Calculated properties

1. amorphous In-Ga-Zn oxide (In:Ga:Zn = 4:1:1), H atom (neighbours In at 1.95 Å (which has 4 O), In at 2.06 Å (5 O); nearest O at 2.77 and 2.89 Å) at an O vacancy holding two H (charge +2; as one H on metal and a hydroxyl; the missing O was bonded to 3 In and 1 Zn; nearest metals In at 2.1 Å, In at 2.3 Å, Zn at 2.3 Å, In at 2.6 Å and Ga at 3.3 Å): r2SCAN (remark: such values missed their lab check, which had only other elements; a learned potential made the glass; the sign means little, as η is near 1) quadrupolar coupling C_Q(²H) 0.026 MHz, quadrupolar asymmetry parameter η_Q 0.93